Calculated properties

the reaction WO2Cl2(g) + 8/3 BH3(g) → W(s) + 2/3 BCl3(g) + 2 BH2OH(g) + H2(g) by ωB97M-V with measured sublimation enthalpies (remark: this method missed its lab check) => change in enthalpy on reaction, ΔH, at 298 K -4.54 eV
the reaction Ru(PhEt)(chd)(g) + O3(g) → Ru(s) + PhEt(g) + C6H6(g) + O2(g) + H2O(g), PhEt: ethylbenzene, chd: 1,3-cyclohexadiene by ωB97M-V with measured sublimation enthalpies (remark: this method missed its lab check) => change in enthalpy on reaction, ΔH, at 298 K -5.73 eV
reaction MoH2Cp2(g) + 2 SiH4(g) → MoSi2(s) + CpH(g) + 5/2 C2H2(g) + 9/2 H2(g) by ωB97M-V with measured sublimation enthalpies and rev-vdW-DF2's formation energy of the solid (remark: this method missed its lab check) => change in enthalpy on reaction, ΔH, at 298 K 2.66 eV